Calculated properties

α-cristobalite SiO2(101) with 4.9 single silanols per nm², C atom (in C13H17Hf; bonded to 3 H and Hf) of the adsorbed product of the step O-H* + Hf(MeCp)2Me(OMe) → O-Hf(MeCp)2Me* + MeOH, coverage 0.61 per nm² by r2SCAN+rVV10 (remark: the product may have lower forms) -> shortest bond length C-H 1.09 Å, longest bond length C-H 1.10 Å, bond length C-Hf 2.26 Å, height above the adsorbate-free surface's top heavy atom 1.9 Å